DFT results

PdFeP in Pnma, no. 62
functional: DFT (r2SCAN)
net magnetic moment μ: 0.00 μB per atom